{"formula": "a-SiO2 slab with 4.1 surface OH per nm²", "case": "reaction O-H* + Hf(NMe2)4 → O-Hf(NMe2)3* + HNMe2 (Hf(NMe2)4 = tetrakis(dimethylamido)hafnium) at a full inhibitor layer of trimethoxy(phenyl)silane (bound by SiPh(OMe)3 + H* → SiC8H11O2* + CH4O; 2.1 per nm²), less one molecule per cell,, 1.45 nm² supercell, gas pressure 10 Pa", "xc": "transition-state theory on r²SCAN+rVV10", "remark": "not checked against measurements; one patch of a glass that a learned potential made; the reference layer relaxed to a lower form; the slab has a lower form; with estimated vibrations", "k_B T² d ln k_des/dT for the gaseous product at 250 °C [eV]": 0.66, "log10 of the frequency factor for desorption of the gaseous product in s⁻¹ at 250 °C": 16.0, "decadic logarithm of the rate constant for release of the gaseous product from the surface in s⁻¹ at 250 °C": 9.6}